First-principles data

Within HSE06, an O vacancy near the interface of monoclinic-phase HfO2(001) on an amorphous SiO2 layer (3.5 Å from interface 2 in a-SiO2, coordinated by 2 Si) (remark: one site in one model; a metastable level; this method missed its lab check) is found to have a transition level above valence band of monoclinic HfO2 (+1/0) of 1.09 eV, a transition level below conduction band of monoclinic HfO2 (+1/0) of 4.59 eV, a transition level above valence band of amorphous SiO2 (+1/0) of 1.70 eV and a transition level below conduction band of amorphous SiO2 (+1/0) of 5.78 eV.